First-principles data

crystal & space group & case & method & remark & result \\
\hline
TiRuRhGa & F$\bar{4}$3m & 600 K & r2SCAN & - & lattice thermal conductivity (k$_L$) 12 W m-1 K-1; lattice thermal conductivity κ$_l$ in the absence of isotopic disorder 12 W m-1 K-1; lattice thermal conductivity at a crystallite size of 100 nm 9.4 W m-1 K-1; phononic thermal diffusivity 4.0 mm²/s; ρc_v 2.93 MJ/(m³ K); heat-capacity-weighted anharmonic linewidth-to-frequency ratio in percent 0.69 \\
CuIn$_3$P$_2$Te$_2$ & P$\bar{4}$m2 & p-type carriers & r2SCAN+SOC & The undoped crystal's own electrons and holes change the coefficient by 10 μV/K or more up to 10¹⁹ per cm³ at 600 K and up to 10¹⁹ at 900 K, and the second set's often at heavier doping and lower temperature too. Those values, of which some even have their sign reversed, hang on the gap, and on giving electrons and holes the same relaxation time. r2SCAN usually makes a gap too narrow. HSE06 gives these bands a gap of 0.66 eV & thermopower at 600 K for a doping level of 1e+18 cm⁻³ -40 uV/K; thermopower at 600 K for a doping level of 1e+19 cm⁻³ 336 uV/K; thermopower at 600 K for a doping level of 1e+20 cm⁻³ 212 uV/K; thermopower at 600 K for a doping level of 1e+21 cm⁻³ 92 uV/K \\
AgRh(PO4)2 & P-1 & - & r2SCAN & may be too low, without LO-TO splitting & maximum phonon frequency 1103 cm-1 \\
Cu$_2$ZnSiTe$_3$S & Cm & - & r2SCAN & - & wavenumber ν̃ of the most intense IR line 420 cm-1; integrated intensity of the strongest infrared absorption band 482 km/mol; sum of IR intensities 1556 km/mol; max. polar LO freq. 436 cm-1 \\